Calculated properties

| compound | case | theory | remark | result |
|---|---|---|---|---|
| the gas-phase ligand exchange Rh(C2H4)2(acac) + Si2H6 → RhH(C2H4)2 + CH3C(O)CHC(CH3)OSiH2SiH3 | acac: acetylacetonate | transition-state theory with Eckart tunneling on r2SCAN-D4//ωB97X-D3(BJ) | not checked against measurements | log10(k_∞/cm³ molecule⁻¹ s⁻¹) at 100 °C -26.2; log10(k_∞/cm³ molecule⁻¹ s⁻¹) at 200 °C -23.8; log10(k_∞/cm³ molecule⁻¹ s⁻¹) at 300 °C -22.2; log10(k_∞/cm³ molecule⁻¹ s⁻¹) at 400 °C -21.1 |
| an S vacancy with added Cl near the interface of amorphous SiO2 on monolayer MoS2 | 1.5 Å into the monolayer MoS2 from interface 1 | r2SCAN+rVV10 | one site in one model; shallow levels aren't counted | energetically favoured charge state with the Fermi level at the valence-band maximum of single-layer MoS2 1 e; q_stable (E_F = E_CBM of monolayer MoS2) 0.00 e |
| Al(CH3CH(CH2)CH3)2(EtCp) adsorbed on Al-terminated Ni2Al3(10-11) | - | rev-vdW-DF2 | this method missed its lab check on binding energies; an adsorbate's ring lies on the surface, and has nearly left its metal | ΔG_ads (harmonic approximation, 200 °C, 10 Pa) -0.64 eV; ΔG_ads (harmonic approximation, 300 °C, 10 Pa) -0.31 eV; ΔG_ads (harmonic approximation, 400 °C, 10 Pa) 0.01 eV |
| outward diffusive transport of silicon at the aluminum termination of θ-CuAl2(001) | 1.4 Si atoms/nm² coverage, out of the favoured site 2.15 to 5 Å below the surface into the favoured surface site | RPBE on rescaled rev-vdW-DF2 geometries | not checked against measurements; metastable, as a structure with a displaced host atom lies lower; a lower minimum on the inner side makes the barrier from there higher; the saddle leads to a state with a displaced host atom; not the effective barrier, as the route passes a lower minimum that would trap the atom | E_TS − E_IS without zero-point energy 0.18 eV |
| gas-phase proton-transfer reaction Hf(OH)3Cl + H2O → Hf(OH)4 + HCl | - | transition-state theory with Eckart tunneling on ωB97M-V//ωB97X-D3(BJ) | this method missed its lab check on rates | log10(k_∞/cm³ molecule⁻¹ s⁻¹) at 100 °C -16.6; log10(k_∞/cm³ molecule⁻¹ s⁻¹) at 200 °C -15.9; log10(k_∞/cm³ molecule⁻¹ s⁻¹) at 300 °C -15.4; log10(k_∞/cm³ molecule⁻¹ s⁻¹) at 400 °C -15.0 |
| amorphous Ga-Zn oxide (Ga:Zn = 5:1) | O atom (bonded to 2 Ga and 1 Zn at 1.78 to 1.97 Å), defect-free, quenched sample 3 | LAK on r2SCAN geometries | such values missed their lab check; a learned potential made the glass | electric quadrupole coupling constant C_Q of the O-17 nucleus 5.29 MHz |
| amorphous Ga-Zn-O with Ga:Zn = 1:5 | O atom (neighbours Zn at 1.88 Å (which has 4 O), Zn at 1.97 Å (4 O), Zn at 2.01 Å (4 O), Zn at 2.06 Å (4 O)), defect-free quenched configuration #1, spectral broadening 1 eV, measured ZnO peak used as the energy calibration standard | r2SCAN with half a core hole | such values missed their lab check; a learned potential made the glass | oxygen K-edge XAS onset (0.25 Mb cross-section threshold) 531.65 eV; intensity-weighted mean energy of the O K-edge absorption (528–548 eV) 538.94 eV; X-ray absorption peak energy E_p (O K edge, 1st of 3 peaks) 537.1 eV; O K-edge NEXAFS peak energy (2nd peak out of 3) 542.3 eV; E_peak (O K-edge absorption, peak 3 of 3) 545.0 eV |
| cubic Y2O3 | Zn_Y, Y site with 6 O ligands, mean bond length 2.28 Å, net spin moment 1 μB when the charge is 0 and 0 μB when it is -1 | HSE06 | the same atoms are lower as another defect; the carrier changes its orbital on the way; the host also self-traps holes; such barriers missed their lab check, and real ones can be far lower | hole capture barrier from Marcus theory (initial charge state -1) 0.00 eV |
| non-crystalline Ga2O3 | Ga atom (neighbours O at 1.79, 1.83, 1.86 and 1.94 Å; nearest metal Ga at 2.89 Å; 1.94 Å from the defect) at an O vacancy (charge +2; the missing O was bonded to 3 Ga; nearest metals Ga at 1.9 Å, Ga at 2.1 Å, Ga at 2.4 Å, Ga at 3.5 Å and Ga at 3.5 Å) | HSE06 ΔSCF on r2SCAN geometries | not checked against measurements; a learned potential made the glass; without the cell's charged background, about 0.2 eV higher per unit of positive charge | Ga 2p binding energy relative to the average for gallium in the defect-free film -0.03 eV |
| intermediate in the gas-phase exchange of ligands between Ti(CH3)Br3 and Al(CH3)3 to give Ti(CH3)2Br2 and Al(CH3)2Br | in the singlet state, with the new bonds and those yet to be cleaved | PW6B95-D3(BJ)//ωB97X-D3(BJ) | not checked against measurements | ΔH(298 K) relative to separated reactants -40.7 kJ mol⁻¹ |
| slab model of the tetragonal ZrO2 (001) surface (P42/nmc, free-standing, 5 cation layers) | clean slab, indexed to a 3.6 × 3.6 × 5.2 Å bulk cell | one-shot HSE06 on r2SCAN+rVV10 orbitals and geometries | not checked against measurements; it may have no barrier to the lower form; only metastable | γ_surf (mean of both faces) 1.26 J/m^2; relative energy with the bulk monoclinic (P21/c) phase set to zero 504.1 meV per cation |
| gaseous GaCl2(OPh) | name: dichloro(phenoxo)gallium | G0W0@ωB97X-D3(BJ)//ωB97X-D3(BJ) | not checked against measurements | BE of occupied level 20 (levels counted from the highest, degeneracies grouped) 23.7 eV; BE of occupied level 21 (levels counted from the highest, degeneracies grouped) 25.0 eV; BE of occupied level 22 (levels counted from the highest, degeneracies grouped) 25.5 eV; BE of occupied level 23 (levels counted from the highest, degeneracies grouped) 26.6 eV; BE of occupied level 24 (levels counted from the highest, degeneracies grouped) 27.5 eV; BE of occupied level 25 (levels counted from the highest, degeneracies grouped) 28.1 eV |